Calculated properties

* vacant triply coordinated oxygen site next to a single Ti atom in HfO2 with Δμ(O) set to −3 eV: hybrid DFT (HSE06) (remark: Fermi level 2 eV below the conduction edge) energy of formation 2.65 eV